- full-Heusler Ga2IrLi, Sn at the Ga position (SnGa), 1 out of 16: DFT (LDA) (remark: doubtful: it includes the strain energy of another functional's geometry) substitution energy E_sub 0.63 eV
- chalcopyrite AgAlTe2, Bi substituting for Al, 1/8 substitution: DFT-r2SCAN substitution energy E_sub 1.73 eV